Calculated properties

TaFeGe in Pnma, orthorhombic | GGA-PBEsol | bulk modulus 227 GPa
TlInS in P31m, trigonal | r2SCAN+rVV10 | bulk modulus 30 GPa
CsLuMgTe3 in Cmcm | r²SCAN | bulk modulus 20 GPa
NiS2O6F2 in P-3 | r2SCAN+U | bulk modulus 15 GPa
Pd₂ZrGe in P6₃/mmc, hexagonal | r²SCAN | bulk modulus 165 GPa
IrIn₃ in P4₂/mnm, tetragonal | r2SCAN+rVV10 | bulk modulus 102 GPa
V₄Al₂CN in P-3m1, trigonal | r²SCAN | bulk modulus 190 GPa
CaCo₃(P₂O₇)₂ in P2₁/c, monoclinic | r2SCAN+U | bulk modulus 102 GPa